Simulation summary

DFT (PBEsol) predicts that the band of the N-H stretch of weakly hydrogen-bonded NH bonded to two Si (one mode per cell) at the reacting site after the step N-H* + Si(nPr)Cl3 → N-Si(nPr)Cl2* + HCl on β-Si3N4(0001) with 6.0 NH2 and 6.0 NH per nm² (1.5 nm² cell) (remark: not checked against measurements; the product may have lower forms) has an infrared intensity (per cell, field normal to the surface) of 22 km/mol. HSE06 ΔSCF on r2SCAN+rVV10 geometries gives a surface Hf atom (bonded to 6 O; 3.3 Å below the surface's top heavy atom; one of 4 alike) of amorphous HfO2 with 6.7 OH groups/nm² (remark: its lab check passed, but had no case like this; one small patch, and a learned potential made the glass; its calibration, in a metal, may not carry over; less sure for a transition metal in a compound) a core-level Hf 4f7/2 binding energy (from the vacuum level, calibrated to one measured line) of 20.78 eV. LAK on r2SCAN geometries gives an O atom (bonded to 2 Ga and 1 Zn; 3.00 Å from the defect) at an O vacancy (charge 0; the missing O was bonded to 3 Ga; nearest metals Ga at 1.5 Å, Ga at 1.7 Å, Ga at 2.7 Å, Zn at 3.1 Å and Zn at 3.2 Å) in amorphous gallium-zinc oxide (1:1 Ga:Zn) (remark: such values missed their lab check; a learned potential made the glass) a quadrupole coupling C_Q of ¹⁷O of 4.42 MHz. DFT (r2SCAN) predicts that an O atom (bonded to 1 In, 1 Ga and 3 Zn at 1.86 to 2.49 Å) in amorphous mixed oxide of indium, gallium and zinc in the atomic proportions 2:1:2 (no defects, quench #4) (remark: such values missed their lab check; a learned potential made the glass; the sign means little, as η is near 1) has a quadrupole coupling C_Q of ¹⁷O of -1.67 MHz and a field-gradient asymmetry η of 0.95. transition-state theory on rev-vdW-DF2//r2SCAN+rVV10 predicts that the reaction Ru(C6H6)(chd·H)* + H2 → RuH(C6H6)* + chd·H2 on amorphous SiO2 with 4.1 OH per nm², carrying the product of O-H* + Ru(C6H6)(chd) → O-Ru(C6H6)(chd·H)* (cell footprint 1.45 nm², gas pressure set to 10 Pa) (remark: not checked against measurements; a lower path may exist; one patch of a glass that a learned potential made; the precursor's own reaction is doubtful; the reference surface relaxed to a lower form; the slab has a lower form) has a log10 of the rate constant of the reaction from the adsorbed state in s⁻¹ (250 °C) of 1.3. PBEsol + a Boltzmann-Landauer line model predicts that a polycrystalline θ-CuAl2 interconnect line with a 1 nm nonconducting liner (AR = 2 (depth/width), T = 295 K, fully diffuse walls (p = 0), grain size equal to line width) (remark: not checked against measurements; some of the line model's inputs missed their lab checks; the grain boundaries' resistance may not be converged) has a resistance per length (8 nm wide trench) of 3070 Ω/μm, a resistance per length (10 nm wide trench) of 1450 Ω/μm, a resistance per length (15 nm wide trench) of 413 Ω/μm, a resistance per length (20 nm wide trench) of 180 Ω/μm, a resistance per length (50 nm wide trench) of 16.4 Ω/μm and a resistance per length (12 nm wide trench) of 814 Ω/μm. ωB97M-V//ωB97X-D3(BJ) gives the gas-phase abstraction Ru(CH2CHCHCH2)(PhEt) + CH3 → Ru(cyclo[C(CHCH3)CHCHCHCHCH])(CH2CHCHCH2) + CH4 (PhEt: ethylbenzene) a Eckart tunneling factor at the highest transition state (100 °C) of 9.5, a Eckart tunneling factor at the highest transition state (200 °C) of 3.7, a Eckart tunneling factor at the highest transition state (300 °C) of 2.4 and a Eckart tunneling factor at the highest transition state (400 °C) of 1.9. ωB97M-V//ωB97X-D3(BJ) predicts that gaseous (SiMeCl2)2 (name: 1,1,2,2-tetrachloro-1,2-dimethyldisilane) (remark: not checked against measurements) has an anion vertical detachment energy of 1.95 eV. rev-vdW-DF2 predicts that interstitial F in the subsurface of Ni/Si-terminated NiSi(111) (axes b < a < c, the most weakly bound atom of an adsorbed layer of 10.4 F atoms/nm² (8 per cell), with the others left on the surface, most stable site 2.15 to 4.3 Å deep) (remark: a host atom moved far off its site) has a largest displacement of a host atom (in the cell, from all its F atoms together) of 1.33 Å and a strain energy of the host lattice (in the cell, from all its F atoms together) of 3.22 eV. PBE0-D3(BJ)//ωB97X-D3(BJ) predicts that the gas-phase dissociation 1-C4F8 → CF3CF2CFCF + F (parent molecule: octafluoro-1-butene) (remark: not checked against measurements) has a bond dissociation energy at 0 K of 5.33 eV. DFT (r2SCAN) predicts that migration of the B_C–V_C pair in 4H-SiC (path: the lowest for long-range travel within one plane, charge -1) (remark: a rival form or path lies close; not checked against measurements) has a lowest principal value of the saddle's elastic dipole less the ground state's orientation average (positive if it expands the crystal) of -12.1 eV, a middle principal value of the saddle's elastic dipole less the ground state's orientation average (positive if it expands the crystal) of -11.3 eV and a highest principal value of the saddle's elastic dipole less the ground state's orientation average (positive if it expands the crystal) of 30.9 eV. DFT (r2SCAN) predicts that an O atom (neighbours Ga at 1.83 Å (which has 3 O), Zn at 2.04 Å (4 O), Zn at 2.12 Å (4 O), Zn at 2.21 Å (3 O); 2.49 Å from the defect) at an O vacancy (charge 0; the missing O was bonded to 1 Ga and 3 Zn; nearest metals Zn at 1.4 Å, Zn at 1.6 Å, Zn at 2.0 Å, Ga at 2.5 Å and Zn at 2.9 Å) in amorphous In-Ga-Zn oxide (In:Ga:Zn = 1:3:6) (remark: such values missed their lab check; a learned potential made the glass) has a quadrupole coupling C_Q of ¹⁷O of -4.75 MHz and a field-gradient asymmetry η of 0.33. B2GP-PLYP-D3(BJ)//ωB97X-D3(BJ) gives the reaction MgH(NH2)(g) + e⁻ → MgH(g) + NH2⁺(g) + 2e⁻ (remark: not checked against measurements) a thermochemical threshold energy at 0 K of 14.67 eV. DFT (r2SCAN) predicts that a complex of the O self-interstitial and an interstitial H atom (O_i–H_i) in hexagonal La2O3 (+1 charge state, on the 6-fold coordinated O site (O–La = 2.73 Å)) (remark: such values missed their lab check, which had only other elements) has an initial-state La 3d binding-energy shift from the perfect crystal (one atom 2.0 Å from the defect's centre) of -0.05 eV, an initial-state La 3d binding-energy shift from the perfect crystal (one atom 2.3 Å from the defect's centre) of 0.15 eV, an initial-state La 3d binding-energy shift from the perfect crystal (one atom 3.0 Å from the defect's centre) of 0.15 eV, an initial-state La 3d binding-energy shift from the perfect crystal (one atom 3.2 Å from the defect's centre) of 0.02 eV, an initial-state La 3d binding-energy shift from the perfect crystal (one atom 4.1 Å from the defect's centre) of 0.23 eV and an initial-state La 3d binding-energy shift from the perfect crystal (one atom 4.3 Å from the defect's centre) of 0.16 eV. RPBE-D3//r2SCAN+rVV10 predicts that CO2 adsorbed on Si0.5Ge0.5(100), with OH on each dimer's Si and H on its Ge, on alternate sides of the row (coverage 0.82 per nm², reacted: 1 of its O on 1 Si, its C on 1 Ge, inserted into a surface bond, and in the surface 1 Ge-Si bond opened) (remark: not checked against measurements; one random arrangement of the alloy; other products may be lower) has a reactive adsorption energy from the gas (negative if exothermic) of -0.28 eV. HSE06-D3(BJ)//r2SCAN+rVV10 gives the ligand transfer O* + Htfac → O-H* + tfac* (tfac = trifluoroacetylacetonate), which hands tfac to a top In atom (originally bonded to 5 O) on bare bixbyite-type In2O3(111) (in-plane supercell area: 1.78 nm2) (remark: not checked against measurements) an adsorption energy before reaction (negative if bound) of -1.20 eV, a reaction energy (from the separated reactants to the product) of -1.49 eV and a reaction energy (from the separated reactants to the product, in the surface's lowest form found) of -2.04 eV. HSE06 on r2SCAN geometries predicts that an O atom (bonded to 3 Ga; 3.62 Å from the defect) at an O vacancy holding one H (charge +1; as H on metal; the missing O was bonded to 3 Ga; nearest metals Ga at 1.8 Å, Ga at 2.0 Å, Ga at 2.0 Å, Zn at 3.2 Å and Ga at 3.4 Å) in amorphous gallium-zinc oxide (5:1 Ga:Zn) (remark: such values missed their lab check; a learned potential made the glass; includes a lasting rearrangement of the glass) has a quadrupole coupling C_Q of ¹⁷O of 4.31 MHz. harmonic transition-state theory on optB88-vdW//rev-vdW-DF2 predicts that CH3CH(a) → CH2CH(a) + H(a) on the Mo(321) facet (remark: the same calculation in rev-vdW-DF2 missed its lab check on barriers) has a log10 of the forward rate constant in s⁻¹ (200 °C) of 12.2, a log10 of the forward rate constant in s⁻¹ (300 °C) of 12.4, a log10 of the forward rate constant in s⁻¹ (400 °C) of 12.5 and a log10 of the backward rate constant in s⁻¹ (300 °C, per site at unit coverages) of 5.0. PBEsol on r2SCAN+rVV10 geometries gives Sr in place of Hf paired with a vacancy of O at the 180° domain wall on (010) in polar orthorhombic (Pca21) HfO2 (with the tetragonal pattern reversed and the polar layers in register, which is locally Pbca, charge 0, defect at (0, 0, 0) and (0.25, -0.25, 0.25) of the non-polar parent's cell, 3-fold O site, one defect per 53 Å² of wall, wall moving with oxygen crossing the cation plane) (remark: not checked against measurements) a barrier for the wall to step through the defect (easier direction) of 0.749 eV, a barrier for the wall to step through the defect (harder direction) of 0.932 eV, a highest overall climb for the wall to pass the defect (easier direction) of 0.916 eV, a highest overall climb for the wall to pass the defect (harder direction) of 1.021 eV and a barrier for the same area of wall without the defect of 0.806 eV. harmonic transition-state theory on optB88-vdW//rev-vdW-DF2 predicts that the reaction Ni(CH2CHCH)(Cp)* → Ni(Cp)* + CH2CHCH* on Al/Ni-terminated NiAl(110) (remark: the same calculation in rev-vdW-DF2 missed its lab check on barriers) has a log10 of the forward rate constant in s⁻¹ (200 °C) of 12.6, a log10 of the forward rate constant in s⁻¹ (300 °C) of 12.6, a log10 of the forward rate constant in s⁻¹ (400 °C) of 12.6 and a log10 of the backward rate constant in s⁻¹ (300 °C, per site at unit coverages) of 9.6. rev-vdW-DF2 predicts that an ordered monolayer of the phosphonic acid C8H19O3P (R-PO(OH)2 → RPO3H* + ½ H2, R = octyl) on unmodified cobalt (0001) (3.17 molecules per square nanometre, with 1 in the computational cell) (remark: this kind of calculation missed its lab check; such changes were mostly too negative) has a change in work function on coating of -1.08 eV. DFT (r2SCAN) gives an In atom (bonded to 5 O; 3.70 Å from the defect) at an O vacancy holding two H (charge 0; as two H on metals; the missing O was bonded to 4 Zn; nearest metals Zn at 1.9 Å, Zn at 2.0 Å, Zn at 2.1 Å, Zn at 2.1 Å and Zn at 3.7 Å) in amorphous mixed oxide of indium, gallium and zinc in the atomic proportions 1:1:4 (remark: not checked against measurements; a learned potential made the glass; includes a lasting rearrangement of the glass; with the core hole its sign may differ) an initial-state In 1s binding-energy shift (relative to its element's mean in the defect-free film) of -0.16 eV and an initial-state In 1s binding-energy shift (relative to the same atom without the defect) of -0.24 eV. B2GP-PLYP-D3(BJ)//ωB97X-D3(BJ) gives the reaction Si(O)H(OH)(g) → Si(O)H(g) + OH(g) (remark: not checked against measurements) a bond dissociation energy at 0 K of 5.37 eV. r2SCAN on r2SCAN+rVV10 geometries predicts that a surface N atom (bonded to 6 Ti; 2.2 Å below the surface's top heavy atom; one of 13 alike) of TiN(100) (clean surface) has a Bader charge of N (ground state) of -1.80 e and a Bader charge of N (with the core hole, counting its charge) of -1.51 e.